Calculated properties

ScNbO4 in P-4m2 by PBEsol → a-axis lattice constant 3.480 Å, lattice parameter c 5.155 Å, density 5.369 g/cc, average distance from each atom to its closest neighbor 2.003 Å
Hf6O in P-31c by r2SCAN → a-axis lattice constant 5.551 Å, lattice parameter c 10.19 Å, density 13.28 g/cc, average distance from each atom to its closest neighbor 2.263 Å, shortest O nearest-neighbour distance 2.263 Å, maximum first-shell bond length around oxygen 2.263 Å